mBEEF run on ScTe (P6_3/mmc) finished: E_form = -1.23 eV/atom
PET-OMat-S (machine-learned potential) run on CoMgPtSi2 (Amm2), (2,2) superlattice finished: E_form = -0.48 eV/atom